Ba₄Sr₂O₅N (space group P1), middle pair / B3LYP / computed occupied-unoccupied gap 1.879 eV / net spin magnetisation per cell 2 Bohr magnetons / largest on-site spin moment 0.884 Bohr magnetons